Calculated properties

r²SCAN gives the V 2p core level of VRh (space group Cmmm) (reference: vanadium, in space group 229) a core-level binding energy referenced to the Fermi level of 512.79 eV, a core-level shift of 0.69 eV, an initial-state core-level shift of 0.69 eV and a screening contribution to ΔEB of 0.00 eV.